Simulation summary

hydroxyl-covered (0001) face of alpha-Al2O3 with 15.3 bridged OH groups/nm², gain peak (mostly the O-H stretch of weakly hydrogen-bonded OH bonded to two Al; the 2nd highest in wavenumber of 3 such) in the infrared difference spectrum (after less before, reacting groups only, field normal to the surface, 20 cm-1 line width) of the step Ru(dmbd)(CO)3 → Ru(dmbd)(CO)2* + CO (dmbd = 2,3-dimethylbutadiene), 1.4 nm² supercell | r2SCAN+rVV10 (remark: not checked against measurements; the product may have lower forms) | infrared intensity gained (per cell, as that of one line of the same height) 19 km/mol
hydroxylated hexagonal La2O3(0001) surface with 10.0 OH/nm², gain peak (mostly the O-H stretch of OH bonded to three La) in the infrared difference spectrum (after less before, reacting groups only, field normal to the surface, 20 cm-1 line width) of the step O-H* + MoO2Cl2 → O-MoO2Cl* + HCl, 1.2 nm² supercell | r2SCAN+rVV10 (remark: not checked against measurements; one of several forms of this termination; the product may have lower forms) | infrared intensity gained (per cell, as that of one line of the same height) 8.3 km/mol
GaN(10-10) fully covered with Ga–NH2 and N–H groups (one adsorbate per top-layer Ga or N), gain peak (mostly the antisymmetric deformation of CH3 bonded to Si) in the infrared difference spectrum (after less before, reacting groups only, field normal to the surface, 20 cm-1 line width) of the step N-H* + SiMe3(NMe2) → N-SiMe3* + HNMe2, 1.0 nm² supercell | r2SCAN+rVV10 (remark: not checked against measurements; the product may have lower forms) | infrared intensity gained (per cell, as that of one line of the same height) 9.5 km/mol
Ru(0001), with a quarter layer of O in hcp hollows (2×2), gain peak (mostly the C-H stretch of CH3 bonded to N; the highest in wavenumber of 3 such) in the infrared difference spectrum (after less before, reacting groups only, field normal to the surface, 20 cm-1 line width) of the step Hf(NMe2)4 → Hf(NMe2)3* + NMe2*, 1.0 nm² supercell | r2SCAN+rVV10 (remark: not checked against measurements; the product may have lower forms) | infrared intensity gained (per cell, as that of one line of the same height) 85 km/mol
bare Cu(110), gain peak (mostly the umbrella of CH3 bonded to N) in the infrared difference spectrum (after less before, reacting groups only, field normal to the surface, 20 cm-1 line width) of the step SiMe3(NMe2) → SiMe3* + NMe2*, 1.1 nm² cell | r2SCAN+rVV10 (remark: not checked against measurements; the product may have lower forms) | infrared intensity gained (per cell, as that of one line of the same height) 1.4 km/mol
β-Si3N4(0001) functionalized with NH2 at 6.0/nm² and NH at 6.0/nm², gain peak (mostly the N-H stretch of hydrogen-bonded NH bonded to two Si) in the infrared difference spectrum (after less before, reacting groups only, field normal to the surface, 20 cm-1 line width) of the step N-H* + B2H6 → N-B2H5* + H2, 1.5 nm² supercell | r2SCAN+rVV10 (remark: not checked against measurements; the product may have lower forms) | infrared intensity gained (per cell, as that of one line of the same height) 19 km/mol
otherwise H-terminated Si(001)-2×1, gain peak (mostly the Ge-H stretch of GeH bonded to Ge and two Si) in the infrared difference spectrum (after less before, reacting groups only, field normal to the surface, 20 cm-1 line width) of the step SnH4(g) → SnH3* + H* (at the two atoms of one dimer (bare Ge and bare Ge)), 2.4 nm² supercell | r2SCAN+rVV10 (remark: not checked against measurements; the product may have lower forms) | infrared intensity gained (per cell, as that of one line of the same height) 22 km/mol